MACE-MPA-0 (machine-learned potential) predicts that KCd2InTeSe3 (Cm) (remark: doubtful: the cell and its end members may not have kept one structure) has an energy of mixing from KCd2InSe4 and KCd2InTe4 in the I-42m structure of -0.438 meV/atom.